Calculated properties

[optPBE-vdW] Zr3InB in Pm-3m: Poisson's ratio (Hill average) = 0.227, longitudinal speed of sound in a polycrystal = 5.732 km/s, transverse speed of sound in a polycrystal = 3.405 km/s, elastic Debye temperature = 410.8 K
[DFT (PBEsol)] CaLaIrIn in Amm2: Poisson's ratio (Hill average) = 0.315, longitudinal speed of sound in a polycrystal = 3.459 km/s, transverse speed of sound in a polycrystal = 1.798 km/s, elastic Debye temperature = 202.1 K
[PET-OMAD-S (machine-learned potential)] Nb3Ru in Pm-3n: Poisson's ratio (Hill average) = 0.333, longitudinal speed of sound in a polycrystal = 5.513 km/s, transverse speed of sound in a polycrystal = 2.760 km/s, elastic Debye temperature = 360.9 K
[DFT (PBEsol)] Ag3Cu in Pmm2: Poisson's ratio (Hill average) = 0.375, longitudinal speed of sound in a polycrystal = 4.072 km/s, transverse speed of sound in a polycrystal = 1.822 km/s, elastic Debye temperature = 245.6 K
[DFT (r2SCAN)] HfRuCoAl in F-43m: Poisson's ratio (Hill average) = 0.256, longitudinal speed of sound in a polycrystal = 5.851 km/s, transverse speed of sound in a polycrystal = 3.352 km/s, elastic Debye temperature = 457.6 K
[HISS] Re6AlGe in Pm-3: Poisson's ratio (Hill average) = 0.345, longitudinal speed of sound in a polycrystal = 5.340 km/s, transverse speed of sound in a polycrystal = 2.598 km/s, elastic Debye temperature = 358.1 K
[DFT (PBEsol)] TaVCN in Imm2: Poisson's ratio (Hill average) = 0.229, longitudinal speed of sound in a polycrystal = 7.498 km/s, transverse speed of sound in a polycrystal = 4.447 km/s, elastic Debye temperature = 684.4 K
[PET-MAD-S 1.6 (machine-learned potential)] CaGa2O4 in Fd-3m: Poisson's ratio (Hill average) = 0.370
[DFT (PBEsol)] Fe5MoGe2 in P-4m2: Poisson's ratio (Hill average) = 0.319, longitudinal speed of sound in a polycrystal = 5.934 km/s, transverse speed of sound in a polycrystal = 3.057 km/s, elastic Debye temperature = 444.4 K
[DFT (PBEsol)] α-CaF2, initial structure: fluorite: Poisson's ratio (Hill average) = 0.291, longitudinal speed of sound in a polycrystal = 6.625 km/s, transverse speed of sound in a polycrystal = 3.599 km/s, elastic Debye temperature = 505.0 K; vs experiment: Poisson's ratio 0.29 (cubic, polycrystal, 293 K), longitudinal speed of sound 6.8 km/s, transverse speed of sound 3.659 km/s (fluorite, 298 K, Hill average of single-crystal constants, pulse ultrasonic), Debye temperature 474 K (fluorite, calorimetric)
[DFT (PBEsol)] IrAgCu2 in Pmm2: Poisson's ratio (Hill average) = 0.382, longitudinal speed of sound in a polycrystal = 4.446 km/s, transverse speed of sound in a polycrystal = 1.944 km/s, elastic Debye temperature = 274.2 K
[PET-OMAD-S (machine-learned potential)] CuIn2 in Fm-3m: Poisson's ratio (Hill average) = 0.325, longitudinal speed of sound in a polycrystal = 3.571 km/s, transverse speed of sound in a polycrystal = 1.817 km/s, elastic Debye temperature = 222.1 K